Calculated properties

Calculations on PdSeS (P2_1/c) with r2SCAN+rVV10 yield a density of 5.86 g/cm³, an energy above competing phases of 17 meV/atom and a cohesive energy of 3.72 eV/atom. With r2SCAN+rVV10, we obtain for InV3O6 (C2/m) (remark: the magnetic order is undecided) a net magnetic moment of 0.4 μB/atom. Calculations on Mg4AgPb3 (P4/mmm) with r2SCAN yield a volume of 24 Å³/atom. Calculations on Y3Pd2 (P4/mbm) (elements: metals) with r2SCAN yield an energy of the cheapest swap of two unlike atoms of 1.65 eV. Calculations on YHf2ZrN4 (R-3m) with r2SCAN yield a formation energy of -1.9 eV/atom. Calculations on Pd3Hg7 (Im-3m) with r2SCAN yield a volume of 22 Å³/atom. With HSE06, we obtain for Mg4VS5 (I4/m) a calculated least direct gap of 3.10 eV. With PBEsol, we obtain for Cu4S3 (P6_3/m) a volume of 19 Å³/atom.